a-Si3N4 with 4.3 NH2/nm² and 4.3 NH/nm², dichlorobis(cyclopentadienyl)hafnium adsorbed on a full inhibitor layer of acetic acid (bound by AcOH + NH2* → C2H3O2* + NH3; 4.3 per nm²), less one molecule per cell,, supercell area of 1.16 nm² by transition-state theory on optB88-vdW//r2SCAN+rVV10 (remark: not checked against measurements; one patch of a glass that a learned potential made; the slab has a lower form; with estimated vibrations) → Arrhenius activation energy of molecular desorption (250 °C) 1.14 eV, log10 of the rate constant of molecular desorption in s⁻¹ (150 °C) 4.1, log10 of the rate constant of molecular desorption in s⁻¹ (250 °C) 6.7, log10 of the rate constant of molecular desorption in s⁻¹ (350 °C) 8.4
dangling bond on nitrogen bridging two silicon atoms, with hydrogen introduced, near the interface of a Si2N2O film on (001)-oriented Si, 0.4 angstroms inside the Si2N2O (amorphous) from interface 1 by r²SCAN (remark: one site in one model; shallow levels aren't counted; a lower structure may be missing) → stable charge across the gap of Si 0.00 e
anatase-type TiO2 containing 1 oxygen vacancy and 1 Ti-site Pb for every 16 formula units, cell relaxed to zero stress, most favorable configuration found, in space group Pm by r2SCAN+rVV10 (remark: not checked against measurements) → mean bond length of Ti 1.936 Å, shortest bond of Ti 1.754 Å, effective coordination number of Ti 5.7, largest displacement of Ti from its ideal site 0.41 Å, mean bond length of Pb 2.298 Å, shortest bond of Pb 2.228 Å
beta-Ga2O3 [C2/m], Cu_{Ga} center, charge +1, spin 3/2, on the Ga site with 6 O at a mean 2.00 Å, about Cs symmetry, nucleus: Ga with 4 O at 1.82 to 1.89 Å, 3.4 Å from the atom with the most spin, mean of 2 alike by HSE06 (remark: the isotropic part lacks core polarization) → principal ⁶⁹Ga hyperfine value (smallest in size) -14.7 MHz, principal ⁶⁹Ga hyperfine value (middle in size) -16.1 MHz, principal ⁶⁹Ga hyperfine value (largest in size) -16.9 MHz
cyclo[C(C(CH)(CH2))CCHC(CH3)CHCH]* → cyclo[C(C(CH)(CH2))CCHC(CH2)CHCH]* + H* on Ru(10-15) by r2SCAN+rVV10//rev-vdW-DF2 (remark: not checked against measurements) → reaction energy (each species adsorbed separately) -0.52 eV
Re single atom on defective free-standing 1H-MoSe2 monolayer with one missing Mo atom by RPBE on r2SCAN+rVV10 geometries (remark: the same calculation in r2SCAN+rVV10 missed its lab check; a second code binds it more weakly) → binding energy (at its deepest site, against the free atom, positive if bound) 10.87 eV
gas-phase dissociative electron attachment e⁻ + As(OEt) → As + OEt⁻ by B2GP-PLYP-D3(BJ)//ωB97X-D3(BJ) (remark: not checked against measurements) → thermochemical threshold energy at 0 K 1.14 eV
gaseous Hf(N(SiH3)2)(CH3O)(MeCp)(CH3) by ωB97X-D3(BJ) → dipole moment 2.65 D
Si(001)-(2×1)-H surface with the in-plane lattice strained +1.5% from its unstrained value, neutral P atom on Si's site, surface supercell of 2.44 nm² by rev-vdW-DF2//r2SCAN+rVV10 (remark: r2SCAN+rVV10 missed its lab check) → segregation energy from the ninth atomic layer to the sixth atomic layer (negative if favourable) -0.02 eV, segregation energy from the ninth atomic layer to the top atomic layer, with that site's H gone to the gas as ½ H2 (negative if favourable) -0.65 eV
two H trapped at one O vacancy in amorphous In2O3 by HSE06 (remark: a learned potential made the glass; not checked against measurements) → standard deviation over sites of the reaction energy per H of filling the vacancy from H2 gas (charge 0 when empty and 0 when filled, Fermi level at the conduction band minimum) 0.18 eV, standard deviation over sites of the reaction energy per H of filling the vacancy from H2 gas (charge +2 when empty and 0 when filled, Fermi level at the conduction band minimum) 0.24 eV
gas-phase dissociative electron attachment e⁻ + HfMe(NMe2) → HfMe + NMe2⁻ by r2SCAN-D4//ωB97X-D3(BJ) (remark: not checked against measurements; the spin-orbit correction may lower a closed shell slightly too much) → thermochemical threshold energy at 0 K 3.50 eV
HCl adsorbed on the clean, buckled-dimer Si(100)-p(2×2) surface, molecular adsorption, coverage 0.85 nm⁻² by RPA@PBEsol//r2SCAN+rVV10 (remark: not checked against measurements; at best metastable, as a reacted form is lower in r2SCAN+rVV10) → adsorption energy (negative if bound) -0.21 eV